crystal; system; functional; length of the shortest adsorbate-to-surface C-Cu bond [angstrom]
CF2 on unpassivated, bare Cu(110); coverage 0.93 per nm², intact; rev-vdW-DF2; 1.99